Crystal; Symmetry; System; Method; Remark; Substitutional energy [eV]
GeSi6Sn3; R3m, #160; Sn-site Bi (site 2 of 3), 1 in 12; SG4; doubtful: it includes the strain energy of another functional's geometry; 0.95
BaCuSi; P-6m2, #187; Cu-site Pd, 1 in 12; optB88-vdW; doubtful: it includes the strain energy of another functional's geometry; -0.83
Ga2LaSc; P4/mmm, #123; La-site Ba, 1 in 8; HSE; doubtful: it includes the strain energy of another functional's geometry; 1.08
Ca2Cu9Sr; C2/m, #12; Cu-site Fe (site 2 of 3), 1 in 27; r²SCAN; -; 0.92
Cu2O3Sr; Cmmm, #65; O-site Cl (6-fold site), 1 in 18; HSE; -; 1.72
beta-As2Te3; R-3m; Ir substituting for Te (6-fold site), 1 in 21; rev-vdW-DF2; doubtful; 1.02
AuRh3Y4; P4/mmm, #123; Y-site Hf (13-fold site), 1 in 16; SevenNet-l3i5 (machine-learned potential); -; 0.29
O4Sr5; I4/m, #87; Sr-site Ba (5-fold site), 1 in 20; AM05; doubtful: it includes the strain energy of another functional's geometry; 0.43
FFeNaO4S; P-1, #2; O-site Se (site 4 of 4), 1 in 16; r2SCAN+rVV10; -; 3.74
AgCoRu6; P4/mmm, #123; Co-site Ni, 1 in 4; GGA-PBEsol; -; 0.29
NaCrF6; Fm-3m; Ca substituting for Na, 1 in 4; BLYP; -; -5.09
AlN7Sc5Y; Cm, #8; N-site O (site 2 of 7), 1 in 14; r2SCAN+D3(BJ); -; -2.99
1T-HfTe2; -; Hf-site W, 1 in 9; r²SCAN; doubtful: it includes the strain energy of another functional's geometry; 4.08
AuPdZr2; P4/mmm, #123; Au-site Cd, 1 in 8; optB88-vdW; doubtful: it includes the strain energy of another functional's geometry; 1.12
N3Nb2Ti; P-6m2, #187; N-site P (next to 6 Nb), 1 in 12; PET-OMat-S (machine-learned potential); -; 2.98
In2Mg5Zn; C2/m, #12; In-site Pb, 1 in 8; PET-OMat-S (machine-learned potential); -; 0.14
MoS5Te3W3; Pm, #6; S-site N (site 4 of 5), 1 in 10; GGA-PBEsol; doubtful: it includes the strain energy of another functional's geometry; 0.85
Ag2HgGeTe4; I-4; Pt substituting for Ag (site 1 of 2), 1 in 8; r²SCAN; -; 0.54
CdHg2S3; Cc, #9; S-site P (site 3 of 3), 1 in 18; SCAN+rVV10; doubtful: it includes the strain energy of another functional's geometry; 1.59
CsLaTe2; R-3m; Bi substituting for Te, 1 in 14; r²SCAN; -; 2.78
FeGaMnMo; F-43m, #216; Ga-site Sn, 1 in 8; MACE-MPA-0 (machine-learned potential); -; 1.00
Cu3Si; C2/m, #12; Si-site Zn, 1 in 8; HSE; -; -0.42
Ge4SeSn3Te6; R3m, #160; Se-site As, 1 in 4; rev-vdW-DF2; doubtful: it includes the strain energy of another functional's geometry; 0.96
ZnSnPSb; I212121; Pb substituting for Sn, 1 in 8; SCAN+rVV10; doubtful: it includes the strain energy of another functional's geometry; 0.44
Al2N2TaTi3; P3m1, #156; N-site C (next to 3 Ta and 3 Ti), 1 in 8; GGA-PBEsol; doubtful; 1.24
Si4Sn; C2/c, #15; Si-site As (site 2 of 4), 1 in 24; optPBE-vdW; doubtful; 0.24
Ga2Se2Te; I41md, #109; Se-site Ge, 1 in 16; r²SCAN; -; 2.40
CuInSiTe4; I-4, #82; In-site Zn, 1 in 5; r2SCAN+SOC; doubtful: it includes the strain energy of another functional's geometry; 0.35
PdPtSb2; P-3m1, #164; Sb-site Si, 1 in 18; r²SCAN; -; -0.32
CdInSbSe; R3m; Zn substituting for Cd, 1 in 7; GGA-PBEsol; -; 0.12
HfO3Pb; P-1, #2; O-site F (next to 3 Hf), 1 in 18; HSE; -; 1.13
ilmenite-type GeO3Zn; R-3, #148; Ge-site Se, 1 in 8; HSE; -; 5.22